| formula | space group | functional | result |
|---|---|---|---|
| La$_{11}$Mg$_9$Ni$_4$ | #65 | r2SCAN | average Bader volume of La 29.5 Å³; average Bader volume of Mg 25.2 Å³; average Bader volume of Ni 29.4 Å³ |
| Ca2CoRu3B4 | P-4m2 | r2SCAN | average Bader volume of Ca 13.9 Å³; average Bader volume of Co 14.1 Å³; average Bader volume of Ru 19.0 Å³; average Bader volume of B 12.3 Å³ |
| RbGdHgSe$_3$ | #63 | r²SCAN+rVV10 | average Bader volume of Rb 28.1 Å³; average Bader volume of Gd 17.4 Å³; average Bader volume of Hg 24.1 Å³; average Bader volume of Se 35.9 Å³ |
| La5Ir2Sn2 | Cmce | r2SCAN | average Bader volume of La 24.3 Å³; average Bader volume of Ir 30.6 Å³; average Bader volume of Sn 42.8 Å³ |